Computed values

gas-phase reaction SiI3OC(CH3)(CHC(CH3)(O)) → SiI2OC(CH3)(CHC(CH3)(O)) + I | RPBE//PBE0-D3(BJ) | reaction enthalpy at 298 K 111.0 kJ/mol
corundum (Al2O3), O-site C paired with O-site C (CO–CO), charge +2, atom: C with 1 C at 1.25 Å and 2 Al at 2.06 to 2.19 Å, part of the defect | HSE06 ΔSCF on r2SCAN geometries (remark: such values missed their lab check) | C 1s BE shift referenced to the carbon-on-aluminum defect with charge +1 -5.76 eV
transition state of the gas-phase abstraction Ir(acac)(CO)2 + Cl → Ir(CH3C(O)CHC(CH2)O)(CO)2 + HCl, doublet path; acac: acetylacetonate | ωB97X-D3(BJ) | length of the C-H bond being cleaved 1.32 Å | bond order (Mayer) of the C–H bond undergoing cleavage 0.49 | forming Cl–H bond length 1.51 Å | Mayer bond order of the forming Cl-H bond 0.54
one bismuth atom on an unsupported 1T-SnS2 monolayer with two sulfur vacancies, one on each side, at the closest possible distance, at the transition state for passing through | r2SCAN+rVV10 (remark: the spin state depends on the k-mesh) | Hirshfeld magnetic moment of Bi 0.12 μ_B | total magnetic moment 1 μ_B